Calculated properties

formula, space group, case, theory, remark, result, observed
Bi2Ca4O, "I4/mmm, No. 139", +1.5% biaxial strain in the (100) plane, r2SCAN, -, hole effective mass mh* harmonically averaged over directions 0.219 m_e; energy difference ΔE with respect to the unstrained lattice 3.551 meV/atom; ⟨σ∥⟩ (tension positive) 1.519 GPa, -
Al3ReSi2Zr3, "P-62m, No. 189", +3% uniaxial strain along [0001], r2SCAN, -, atomic volume 17 Å^3/atom, -
Al3NbRu4, "I41/amd, No. 141", -, HSE06, -, calculated VBM–CBM gap 0.0 eV, -
Al4CoIr2, "P4/mmm, No. 123", -, MS1, -, magnetic moment 0.1 μ_B/atom, -
Mo2ReTe8V, "Imm2, No. 44", +2% biaxial strain in the (010) plane, GW (G₀W₀@r²SCAN), -, calculated VBM–CBM gap 0.6 eV, -
S4Se2Sn3Zn3, "C2/m, No. 12", -, PET-MAD-S 1.6 (machine-learned potential), -, atomic volume 22 Å^3/atom, -
GeO8Sb2Sr, "C2/m, No. 12", -, HSE06, doubtful, hole effective mass mh* harmonically averaged over directions 2.428 m_e, -
Al2CaO6Si, "Cc, No. 9", -, PBEsol, -, enthalpy of formation -3.1 eV/atom, "Al2CaO6Si (Ca-Al pyroxene, C2/c): formation enthalpy = -3298.2 kJ/mol (298 K)"
GeMgO3, "P21/m, No. 11", -, r²SCAN+D3(BJ), -, conduction-band effective mass 0.38 m_e, -
Li8Sn, "I4/mmm, No. 139", -, PBEsol, -, DOS near EF (about ±0.2 eV) 0.372 states/eV per atom, -
O2Si, "P6322, No. 182", -2% uniaxial strain along [1-100], r2SCAN, -, conduction-band effective mass 0.57 m_e, "O2Si (amorphous): electron mass = 0.5 m_e (film, tunnelling effective mass, thermally grown thin oxide, Fowler-Nordheim tunnelling)"
As2CdNa4, "R-3m, No. 166", -, r2SCAN, -, conduction-band effective mass 0.18 m_e, -
Ta3Ti2W3, "Immm, No. 71", -, HSE06, -, DOS near EF (about ±0.2 eV) 0.689 states/eV per atom, -
BeMn3Te4, P-4m2, +2.25% uniaxial strain along [110], r2SCAN, -, a-axis length 4.342 angstrom; unit cell dimension c 12.48 angstrom; density 4.831 g/cm³; average nearest-neighbor distance ⟨dNN⟩ 2.649 angstrom; minimum first-shell distance around Mn 2.715 angstrom; distance from Mn to its farthest first-shell neighbor 2.733 angstrom, -
BiSnTe3, "P21/m, No. 11", -, PBEsol, -, DOS near EF (about ±0.2 eV) 0.401 states/eV per atom, -
MgPb4S3Se2, "R3m, No. 160", -, PBEsol, -, conduction-band effective mass 0.81 m_e, -
GeLi3Mg4, "R-3m, No. 166", -, PET-MAD-S 1.6 (machine-learned potential), without LO-TO splitting, maximum zone-center phonon frequency (no LO-TO splitting) 368 cm-1, -
ordered CdMnS0.5Se1.5, "P1, No. 1", +2.4% uniaxial strain along [001], CAM-B3LYP, -, magnetic moment 0.0 μ_B/atom, -
CuHf, "Pm-3m, No. 221", -, PET-OMat-S (machine-learned potential), -, Voigt–Reuss–Hill shear modulus 29.03 GPa; polycrystalline Young's modulus (Hill) 80.78 GPa; second-order elastic constant C11 143.1 GPa; second-order elastic constant C12 114.5 GPa; second-order elastic constant C44 46.50 GPa; Voigt-Reuss-Hill Poisson ratio ν_VRH 0.392, -
gamma′-Co3Ti, -, -0.75% uniaxial strain along [111], LDA, -, DOS near EF (about ±0.2 eV) 1.414 states/eV per atom; average vF 2.327 10⁵ m/s; largest on-site spin moment 0.000 Bohr magnetons, -
B2Sb4N3P3, P3m1, -, r²SCAN+rVV10, -, DOS near EF (about ±0.4 eV) 0.291 states/eV per atom, -
CdLaOP, "R-3m, No. 166", -, PBEsol, -, second-order elastic constant C33 148.0 GPa; second-order elastic constant C44 48.76 GPa; Voigt-Reuss-Hill Poisson ratio ν_VRH 0.272; longitudinal acoustic velocity (polycrystalline average) 4.937 km/s; polycrystalline transverse sound velocity 2.762 km/s; Debye temperature derived from elastic moduli 338.7 K, -
AgHgKS2, "C2/m, No. 12", "+3% biaxial strain in the (010) plane, other dimensions held", SevenNet-l3i5 (machine-learned potential), -, energy difference ΔE with respect to the unstrained lattice 6.186 meV/atom; ⟨σ∥⟩ (tension positive) 1.024 GPa, -
Na3Te4V, "I-43m, No. 217", -, PET-OMAD-S (machine-learned potential), -, longitudinal acoustic velocity (polycrystalline average) 2.314 km/s; polycrystalline transverse sound velocity 0.995 km/s; Debye temperature derived from elastic moduli 108.7 K, -